Q: What does HISS give for a (100)-oriented surface of Cs2PdTe2 (space group Immm) (8.1 Å thick)?
A: The calculated smallest direct gap is 1.082 eV.

Q: What does hybrid DFT (HSE06) give for the (11-20) surface of Na2ThF6 (space group P-31m) (8.4 Å film)?
A: The calculated smallest direct gap is 7.272 eV.

Task: estimate the HISS+SOC result for the (010) surface of Sr2Bi2O2Te3 (space group C2/m) (8.5 Å film).
Answer: calculated smallest direct gap 1.497 eV

Task: estimate the hybrid DFT (HSE06) result for a (11-20)-oriented surface of CsRbY2Se4 (space group P-6m2) (6.3 Å thick).
Answer: calculated smallest direct gap 2.482 eV

Q: What does PBEsol+D3(BJ) give for the (100) surface of Ca3N2 (space group C2/m) (12.1 Å film)?
A: The calculated smallest direct gap is 0.804 eV.
In the lab, bulk Ca3N2 (α, anti-bixbyite, Ia-3) shows a band gap of 1.55 eV.

Q: What does hybrid DFT (HSE06) give for a (100)-oriented surface of YbCoO3 (space group Pnma) (10.8 Å thick) (remark: 4f levels left out)?
A: The calculated smallest direct gap is 2.827 eV.

Task: estimate the HSE12 result for a sheet of RhPoBr (space group C2/m) (3-layer-thick film).
Answer: calculated smallest direct gap 2.009 eV

Q: What does hybrid DFT (HSE06) give for a (11-20)-oriented surface of SnGe4S4Te (space group R3m) (7.8 Å thick)?
A: The calculated smallest direct gap is 1.323 eV.

Task: estimate the DFT (r2SCAN) result for a (101)-oriented surface of Tl2SeCl2Br4 (space group I4/m) (5.8 Å thick).
Answer: calculated smallest direct gap 2.405 eV

Task: estimate the HSE12s result for a sheet of Zr2Sn3Se10 (space group C2/m) (1 ML).
Answer: calculated smallest direct gap 1.668 eV

Q: What does DFT (LDA) give for a (11-20)-oriented surface of CaZrP2 (space group R3m) (3.8 Å thick)?
A: The calculated smallest direct gap is 0.569 eV.

Q: What does hybrid DFT (HSE06) give for Li3As (space group P63/mmc)?
A: The calculated smallest direct gap is 2.523 eV.

Q: What does DFT-PBEsol give for a (010)-oriented surface of B3NPAs (space group Cm) (4.4 Å thick)?
A: The calculated smallest direct gap is 0.410 eV.

Task: estimate the DFT (r2SCAN) result for ZnO (space group Pbca).
Answer: calculated smallest direct gap 1.243 eV
Measurements on ZnO (P63mc) find a band gap of 3.44 eV (0 K, direct).

Q: What does HISS give for a (110)-oriented surface of Li2CaBr4 (space group C2/m) (12.1 Å thick)?
A: The calculated smallest direct gap is 6.158 eV.

Q: What does DFT (r2SCAN) give for the (010) surface of Cd2ZnTe3 (space group Cc) (20.2 Å film)?
A: The calculated smallest direct gap is 1.617 eV.